HSE06+D3(BJ)//r2SCAN+rVV10 predicts that a cluster of 2 Sb atoms on a WSe2 monolayer (adsorption only, no surface reaction) (remark: the same calculation in r2SCAN+rVV10 missed its lab check) has an energy of the heaped or upright form less the flat-lying form of 0.16 eV. r2SCAN+rVV10 predicts that a 3-atom Sb cluster on α-cristobalite SiO2(101) with 4.9 F per nm² (unreacted with the surface) (remark: this method missed its lab check) has an energy of the heaped or upright form less the flat-lying form of 0.03 eV. HSE06+D3(BJ)//r2SCAN+rVV10 gives a cluster of 2 Cu atoms on a MoTe2 monolayer (adsorption only, no surface reaction) (remark: the same calculation in r2SCAN+rVV10 missed its lab check) an energy of the heaped or upright form less the flat-lying form of 0.11 eV. r2SCAN+rVV10 gives Au_6 cluster on the clean m-HfO2(-111) surface (adsorption only, no surface reaction) (remark: this method missed its lab check; rests on an intact structure that is metastable against reacting with the surface; the flat form isn't level) an energy of the heaped or upright form less the flat-lying form of -0.25 eV. r2SCAN+rVV10 predicts that a 2-atom Ru cluster on bare RuO2(110) (unreacted with the surface) (remark: this method missed its lab check; rests on an intact structure that is metastable against reacting with the surface; the slab's magnetism may be an artefact) has an energy of the heaped or upright form less the flat-lying form of 2.02 eV. r2SCAN+rVV10 gives a 4-atom Ag cluster on graphene (unreacted with the surface) (remark: this method missed its lab check; the flat form may be barely stable, or a saddle) an energy of the heaped or upright form less the flat-lying form of -0.09 eV. RPBE gives the In_4 cluster on Ru(0001) with a 1/4 ML (2×2) O overlayer in hcp hollow sites (adsorption only, no surface reaction) (remark: the same calculation in r2SCAN+rVV10 missed its lab check) an energy of the heaped or upright form less the flat-lying form of 0.48 eV. RPBE predicts that a 3-atom Au cluster on bare WC(0001), ending in W (unreacted with the surface) (remark: the same calculation in r2SCAN+rVV10 missed its lab check) has an energy of the heaped or upright form less the flat-lying form of 0.47 eV. r2SCAN+rVV10 gives a 2-atom Ru cluster on Cu(100) (unreacted with the surface) (remark: this method missed its lab check) an energy of the heaped or upright form less the flat-lying form of 2.42 eV. RPBE predicts that a 5-atom Cu cluster on Ta(110) (unreacted with the surface) (remark: the same calculation in r2SCAN+rVV10 missed its lab check) has an energy of the heaped or upright form less the flat-lying form of 0.91 eV. rev-vdW-DF2 predicts that adsorbed Sb cluster of size n = 6 on an isolated MoS2 monolayer with a 1/16 fraction of S vacancies in its top S plane (adsorption only, no surface reaction) (remark: the same calculation in r2SCAN+rVV10 missed its lab check; only one of the forms has an atom in the vacancy; the flat form isn't level) has an energy of the heaped or upright form less the flat-lying form of -3.21 eV. rev-vdW-DF2 gives Ni 5-mer on monolayer hexagonal BN (adsorption only, no surface reaction) (remark: the same calculation in r2SCAN+rVV10 missed its lab check) an energy of the heaped or upright form less the flat-lying form of -1.64 eV.